Computed values

[PET-OMAD-S+D3(BJ) (machine-learned potential)] Cu2GaAlTe4 [I-4]: B0 = 60 GPa